Simulation summary

Q: What does r2SCAN+rVV10 give for ZrO2:Y (Pca2₁, 6.25% cation-site substitution, 1.56% of O sites vacant for charge balance) (-2% biaxial strain relative to the polar phase's (001) plane, lowest-energy orientation for this phase, one Zr30Y2O63 SQS cell)?
A: The volume per cation site is 34.14 Å3 and the (σxx + σyy)/2 with z along the plane normal, tensile positive is -1.3 GPa.

Q: What does optB88-vdW//rev-vdW-DF2 give for the surface reaction SiClOCH(CH2N(CH3)2)(CH3)(ads) → SiOCH(CH2N(CH3)2)(CH3)(ads) + Cl(ads) on δ-Ni2Si(100) (Ni termination, b < a < c setting) (remark: not checked against measurements)?
A: The reaction energy relative to isolated adsorbed species, without coadsorbate interactions is 0.13 eV.

Task: estimate the rev-vdW-DF2 result for a single B-for-Si substitution 5.4 Å under the terminating Sc plane of ScSi(010) (axes c < a < b) (remark: run without spin, though it may be magnetic).
Answer: vertical offset of B above the highest atoms of the clean substrate -5.62 angstrom, off-site displacement of B 0.24 angstrom, nearest-neighbor B–Si distance 2.17 angstrom, AIM atomic charge q_B -1.65 e and largest host-lattice atomic displacement u_max 0.16 angstrom

Q: What does r2SCAN+rVV10 give for the etch step (*N)2(*NH)GeF + HF(g) → (*N)2GeF2···*NH2 (HF adding across the Ge-N back bond (to *NH); Ge in place of the reacting Si atom) on NH2/NH-terminated β-Si3N4(0001) (6.0 NH2/nm², 6.0 NH/nm²) (supercell cross-section 1.50 nm²)?
A: The vacuum-aligned HOMO level of the starting slab is -4.49 eV, the energy of the lowest unoccupied state of the initial slab, referenced to vacuum is -0.59 eV and the difference in outward supercell dipole between the transition state and the starting surface (TS minus surface) is -0.30 e Å.

Task: estimate the r2SCAN+rVV10//rev-vdW-DF2 result for Si3H8(ads) → SiH3SiH2SiH2(ads) + H(ads) on Si-terminated NbSi2(10-12) (remark: not checked against measurements).
Answer: reaction energy relative to isolated adsorbed species, without coadsorbate interactions -0.89 eV

Task: estimate the optB88-vdW//rev-vdW-DF2 result for the (111) surface of HfSi in Pnma (outer planes as cut: Hf/Hf/Si/Hf at depths of 0.0/0.3/0.6/0.7 Å, axes: 6.9 × 3.8 × 5.2 Å) (remark: not checked against measurements).
Answer: electron work function 3.68 eV

Task: estimate the LAK ΔSCF on r2SCAN geometries result for an O atom (neighbours Ga at 1.83 Å (which has 4 O), Ga at 1.87 Å (5 O), Ga at 2.01 Å (6 O)) in amorphous In-Ga-Zn oxide (In:Ga:Zn = 1:4:1) (defect-free, quenched sample 2) (remark: not checked against measurements; a learned potential made the glass).
Answer: O 1s core-level binding energy shift relative to the O average in the defect-free film -0.17 eV

Task: estimate the r2SCAN ΔSCF on r2SCAN+rVV10 geometries result for an O atom (bonded to C; one of 2 alike) of intact adsorbed Cr(CO)6 on clean RuAl(110) surface (adsorption density 1.00 nm⁻²) (remark: not checked against measurements; at best metastable, as a reacted form is lower; a charge-transfer final state, so the main line may lie higher).
Answer: O 1s core-electron binding energy shift (ΔCEBE) relative to O bound to C in an isolated Cr(CO)6 molecule once the adsorbate-free substrate's work function is added -3.16 eV and final-state relaxation contribution to the O 1s chemical shift from oxygen bonded to carbon in the free Cr(CO)6 molecule, vacuum-referenced by adding the adsorbate-free surface's work function -2.18 eV

Q: What does RPBE + transition-state theory with a kT/h prefactor give for a Si dangling bond (backed by two Si and one O) near the interface of SiO2 on Si(001) (model 3) (0.7 Å into the Si from interface 2, total charge 0, reaction: Si-H → bare Si + H in a nearby bond) (remark: one path at one site in one model; the same calculation in HSE06 missed its lab check)?
A: The log10(kf/s⁻¹) with zero-point energy correction at 125 °C is -20.0, the log10(kf/s⁻¹) with zero-point energy correction at 400 °C is -6.3, the log10 of the ZPE-corrected reverse rate constant in s⁻¹ at 125 °C is 5.0 and the log10 of the ZPE-corrected reverse rate constant in s⁻¹ at 400 °C is 8.5.

Task: estimate the r2SCAN+rVV10//rev-vdW-DF2 result for Al(CH3)3Br(ads) → Al(CH3)3(ads) + Br(ads) on Al-terminated Al3Ti(110) (remark: the same calculation in rev-vdW-DF2 missed its lab check; only an estimate, as no saddle converged).
Answer: energy barrier for the surface reaction from the adsorbed initial state 0.25 eV

Q: What does detailed balance with unit sticking on r2SCAN+rVV10//rev-vdW-DF2 give for cyclo-CH2CH2CH2CH2CH2CH2CHCH_ads at the Rh(211) surface (remark: the same calculation in rev-vdW-DF2 missed its lab check on binding energies; the slab's lower magnetic state isn't used)?
A: The log₁₀ of the desorption rate coefficient in s⁻¹ at 200 °C is -7.8, the log₁₀ of the desorption rate coefficient in s⁻¹ at 300 °C is -3.4 and the log₁₀ of the desorption rate coefficient in s⁻¹ at 400 °C is -0.3.

Task: estimate the r2SCAN+rVV10 result for La-doped monoclinic Hf0.5Zr0.5O2 (P21/c) with La on 18.8% of cation sites and charge-compensating vacancies on 4.69% of O sites (zero pressure, one Hf13Zr13La6O61 SQS) (remark: not checked against measurements).
Answer: shortest lattice parameter of the pseudocubic cell 5.232 angstrom, bpc (apc ≤ bpc ≤ cpc) 5.259 angstrom and longest pseudocubic lattice parameter 5.378 angstrom

Q: What does rev-vdW-DF2 on r2SCAN+rVV10 geometries give for one H2 molecule in sp²-hybridized amorphous BN (most favorable site in one cell, center to nearest glass atom 2.88 Å before insertion, shortest contact after insertion 2.68 Å for H–N) (remark: not checked against measurements; the glass is a bond-switching model; for the intact gas, which may also react with the glass)?
A: The solution energy E_sol (gas-phase reference, negative = bound) is -0.13 eV.

Task: estimate the r2SCAN-D4//ωB97X-D3(BJ) result for gaseous CoCl2(OMe2) (name: dichloro(dimethyl ether)cobalt) (remark: not checked against measurements; an electronic state is unsure).
Answer: VDE of the anion (dissociated into weakly bound fragments) 2.84 eV

Q: What does one-shot HSE06 on r2SCAN+rVV10 orbitals and geometries give for an unsupported (111) nanosheet comprising 5 cationic layers of orthorhombic Pca21-HfO2 (clean slab at -1.5% equibiaxial strain, polar axis along [001]) (remark: not checked against measurements; the k-mesh can miss a band edge)?
A: The ionisation energy of the positively polarised face is 5.71 eV, the ionisation energy at the polarisation's negative face is 8.16 eV, the E_vac − E_CBM at the positive polar face is 1.69 eV, the Eea (negatively polarised face) is 4.14 eV and the calculated energy gap (counting any surface states) is 4.02 eV.

Q: What does HSE06 give for polar orthorhombic (Pca21) ZrO2 with In on 6.25% of the cation sites and compensating vacancies on 1.56% of the O sites (stress-free, one quasi-random Zr30In2O63 cell, single domain, axis 1 the long one and 3 along the polarization as counted from fluorite) (remark: not checked against measurements)?
A: The piezoelectric strain coefficient d33 is -1.1 pm/V, the piezoelectric strain coefficient d31 is -4.1 pm/V, the piezoelectric strain coefficient d32 is -2.1 pm/V, the piezoelectric strain coefficient d15 is -3.0 pm/V, the piezoelectric strain coefficient d24 is 7.5 pm/V and the d33,f (clamped film, along c) is -2.90 pm/V.